DFT results

HfWO₅ in Cc, no. 9 was studied in r2SCAN+rVV10, where its volumetric mass density equals 8.42 g cm⁻³, its energy relative to competing phases equals 84 meV atom⁻¹ and its crystal binding energy relative to isolated atoms equals 7.09 eV/atom. Within r2SCAN+rVV10, LaVS₄ in P2₁/c, no. 14 is found to have a maximum local magnetic moment of 1.60 Bohr magnetons, a magnetization of 0.00 T and an energy advantage of parallel spin alignment over the best alternative arrangement of -9 meV per magnetic atom. Within r2SCAN+rVV10, CaSn₂ in R3̄m, no. 166 is found to have a volumetric mass density of 4.95 g cm⁻³, an energy relative to competing phases of -35 meV atom⁻¹, a crystal binding energy relative to isolated atoms of 3.59 eV/atom and a density of states at the Fermi level of 0.18 per eV per atom. Within r2SCAN meta-GGA, KBaNbMoO₆(111) surface in Fddd, no. 70 is found to have a specific surface energy of 1.27 J m⁻². Within DFT (PBEsol), delafossite EuCuO₂ is found to have a calculated gap of the bands other than 4f in the Hubbard-I limit of 2.30 eV. BC₃N in P3m1, no. 156 was studied in r2SCAN meta-GGA, where its cell volume per atom equals 9.5 A^3/atom. AgGeSiTe₄ in P2/c, no. 13 was studied in r2SCAN+rVV10, where its calculated E_g (direct) equals 0.79 eV. MnPd₂Zn₃ in Pmmm, no. 47 was studied in r2SCAN meta-GGA, where its rigidity modulus equals 51 GPa and its E-modulus equals 134 GPa. Ga₂Ge₂Te(101) surface in I4₁/amd, no. 141 was studied in r2SCAN meta-GGA, where its specific surface energy equals 0.75 J m⁻². Within r2SCAN meta-GGA, Mn₂Al₅(211) surface in P4/mbm, no. 127 is found to have a specific surface energy of 1.43 J m⁻². Ca₂SnPF₃ in Pmmn, no. 59 was studied in r2SCAN meta-GGA, where its formation energy from the elements equals -2.87 eV/atom. LiBa₄MnWTeO₁₂ in P3m1, no. 156 was studied in r2SCAN+U, where its total magnetic moment per atom equals 0.00 μB/atom. Within r2SCAN meta-GGA, CaPtP₂F₂ in P2₁/c, no. 14 (NM calculation) is found to have a formation energy from the elements of -2.30 eV/atom. Within r2SCAN meta-GGA, Mn₂ZnAl in I4/mmm, no. 139 is found to have a calculated energy band gap of 0.00 eV. Within r2SCAN+rVV10, La₂Zn₃P₄ in P3̄m1, no. 164 is found to have a cell volume per atom of 21.9 A^3/atom. GeSbBr8 in P42/nnm was studied in r2SCAN+rVV10, where its cell volume per atom equals 36.6 A^3/atom.